First-principles data

Within r2SCAN with HSE06 band edges, Pd at an interstitial site in zincblende GaP [F4̄3m] (best-case growth conditions for incorporation, μ_Pd = -0.68 eV with the elemental standard state as zero) (remark: a lower state may be missing; the defect may not keep this charge in a larger cell; not checked against measurements) is found to have an E_f(q = +2, E_F = E_VBM) of 2.25 eV.

Within PBE0-D3(BJ)/SMD//B3LYP-D4, the aqueous cleavage of the In-P bond of In(OH)2(H2O)-PH2 (a cluster model of InP) by acetic acid (3 further explicit waters, etchant at 1 mol/L, a path on which the metal first binds the new group) (remark: this method missed its lab check; the metal has fewer neighbors than in many solids, so may react far more easily than its film; the metal may hold too few waters; ωB97M-V's barriers on metals are below measured ones) is found to have a base-10 logarithm of the per-bond Eyring rate in s⁻¹ at 25 °C and an etchant concentration of 1 mol L⁻¹ of -3.5.

Within optB88-vdW//rev-vdW-DF2, Zr(CH2)(CH3)Cp2 adsorbed on Al-terminated D023-ZrAl3(110) (remark: the same calculation in rev-vdW-DF2 missed its lab check) is found to have a formation energy with Zr(s), CH₄(g) and H₂(g) as reference states of 9.41 eV.

Within r2SCAN on r2SCAN+rVV10 geometries, the adsorbed product of the step OMe* → H2C=O* + H* (earlier: OMe is adsorbed alone) on bare Pt(111) (coverage 0.94 per nm²) (remark: the program warned about the relaxation's electronic state; the product may have lower forms) is found to have a surface work function in the presence of the adsorbate of 5.44 eV.

Within r2SCAN, an O atom (bonded to 1 In and 2 Ga; 2.78 Å from the defect) at interstitial H (charge -1; as H on metal; nearest metals Ga at 1.5 Å, Ga at 2.3 Å, Ga at 2.9 Å, Ga at 3.3 Å and In at 3.4 Å) in amorphous InGaO_x (In/Ga = 1/5) (remark: such values missed their lab check; a learned potential made the glass; usually not the lowest form at this charge) is found to have a ¹⁷O quadrupole coupling C_Q (eQV_zz/h) of 5.03 MHz and an electric field gradient asymmetry parameter of 0.32.

Within RPBE + harmonic transition-state theory, S interstitial migration in Co [Fm3̄m] (ferromagnetic host, exposed to H₂S and H₂ at 1 bar each, treated as a dilute solid solution with no compound precipitation) (remark: not checked against measurements) is found to have a log10 P (permeability in atoms/m/s, T = 100 °C) of -26.0, a log10 P (permeability in atoms/m/s, T = 400 °C) of -5.3 and a log10 P (permeability in atoms/m/s, T = 800 °C) of 4.4.

Within r2SCAN + one-dimensional multiphonon theory with HSE06 coupling, a Ca-on-Hf substitution adjacent to F at an interstitial site in monoclinic HfO₂ [P2₁/c] (total spin moment of 1 μB in the -2 charge state and 0 μB in the -3 charge state, with a metastable structure in the -3 charge state) (remark: one charge is never the lowest (negative U); other routes probably dominate; such values missed their lab check badly, and real capture can be far faster) is found to have a σ_n (direct multiphonon, 300 K, q = -2) of 1.5e-23 cm².

the reaction CH3OH* → CH2OH* + H* on Mo(321) precovered with 1.2 C6H6 per nm² (1.67 nm² cell) was studied in r2SCAN+rVV10//rev-vdW-DF2 (remark: the same calculation in rev-vdW-DF2 missed its lab check on clean surfaces' barriers), where its E_TS − E_IS, with the adsorbed reactant as initial state equals 0.64 eV and its transition-state energy relative to the separately adsorbed products equals 1.43 eV.

the reaction Al(iPr-amd)(C2H5)2* → Al(C2H5)2* + iPr-amd* on Al-terminated Ni2Al3(10-11) (iPr-amd: N,N'-diisopropylacetamidinate) was studied in RPBE//rev-vdW-DF2 (remark: this method puts whole depositions too far uphill), where its reaction energy at infinite separation of the adsorbed species equals -1.20 eV.

β-Ga₂O₃ (space group C2/m) doped with 6.3×10²⁰ cm⁻³ Ce substituting for 1.67% of the Ga (dopants: neutral and periodic, site neighbors: 6 O, lattice: undoped r2SCAN, SOC: off) was studied in r2SCAN (remark: not checked against measurements; dopant states pin the Fermi level, so the carrier count is an estimate), where its percentage contribution of cerium to the conduction band minimum (CBM) equals 0.3 % and its exchange splitting of the conduction band minimum (minority minus majority spin) equals 0.002 eV.

Within HSE06, N at a substitutional site adjacent to Si at a substitutional site in C [Fd3̄m] (charge 0, spin 1/2, about Cs symmetry, nucleus: Si with 1 N at 1.65 Å and 3 C at 1.73 to 1.74 Å, part of the defect, 2.7 Å from the atom with the most spin) (remark: the isotropic part lacks core polarization) is found to have a ²⁹Si a_iso of 1.07 MHz and a ²⁹Si anisotropic hyperfine parameter b (with A∥ = a + 2b) of -0.59 MHz.

An ordered monolayer of the thiol C10H5F17S (R-SH → RS* + ½ H2, R = 1H,1H,2H,2H-perfluorodecyl) on bare (100) surface of ZrN (3.18 molecules/nm², 2 per cell) was studied in optB88-vdW on rev-vdW-DF2 geometries (remark: this kind of calculation missed its lab check; such changes were mostly too negative; noisy by about 0.05 eV), where its coating-induced work function change equals 2.12 eV.

Within r2SCAN, a Ni-on-Al substitution in cubic AlAs (most stable geometry for each charge state) (remark: not checked against measurements) is found to have a principal value of the isotropic elastic dipole tensor, P, for q = 0 (positive = expansive) of -2.7 eV.

Within r2SCAN, Ru [Fm3̄m] ([221] tensile deformation with full transverse and shear relaxation) (remark: past the first instability in r2SCAN) is found to have a transverse strain ε_⊥ orthogonal to [11̄0] and the load under an applied tensile strain of 17.5% of -6.6 %.

The reaction Br* + H* → HBr(g) (recombinative desorption) at the two atoms of one dimer (Ge-Br and Ge-H) on otherwise Cl-covered Ge(001)-2×1 (2.56 nm² cell) was studied in transition-state theory on HSE06-D3(BJ)//r2SCAN+rVV10 (remark: r2SCAN+rVV10 missed its lab check on barriers; the products lie above the transition state), where its log10[k(300 °C)/s⁻¹] equals -0.4, its log10[k(400 °C)/s⁻¹] equals 1.6 and its log10[k(500 °C)/s⁻¹] equals 3.1.

Within RPBE on rescaled r2SCAN geometries, an extra F atom in amorphous Ir45Ta55 (mean over cells, without zero-point energy) (remark: not checked against measurements; a site's energy may be too low, if the glass itself settled; a most stable site has a host atom moved to another place, and a lower one may have been missed; the search's rougher settings may have chosen the wrong site or path; a learned potential made the glass) is found to have an incorporation energy per atom at the most stable site (F₂ gas reference) of -2.21 eV.